DFT results

With r2SCAN's bands fitted to HSE06's (with spin-orbit coupling), we obtain for magnesium indium oxide (space group Imma, #74) a band-gap energy of the bands employed, from HSE06 with spin-orbit coupling (SOC) of 2.97 eV.
Calculations on Cr2Ti2C3 (space group R-3m, #166) (no spin) with DFT (r2SCAN) yield a mass density of 5.61 g/cm³, a cohesive energy of 6.06 eV per atom and a D(EF) of 0.692 per eV per atom.